## vertical SnS/CdPSe3 heterostructure of monolayers
r2SCAN+rVV10 with HSE06 band edges results
remark: this method failed a lab check: barrier for holes
valence band offset (bottom layer relative to the top layer): -1.112 eV

## rhombohedral LaCuO2(01-12) on top of cubic AlAs(110)
r2SCAN+rVV10 with HSE06 band edges results
valence band offset (film relative to the substrate): -1.49 eV
conduction band offset (film relative to the substrate): 0.34 eV

## P42/mnm RuO2(100) on F-43m ZnS(110)
r2SCAN+rVV10 with HSE06 band edges results
remark: this method failed a lab check: a barrier's change between two metals on one substrate
n-type Schottky barrier height: 2.22 eV
p-type Schottky barrier height: 1.19 eV

## Pt(111)/PbWO4(101)
r2SCAN+rVV10 results
interfacial separation: 2.20 Å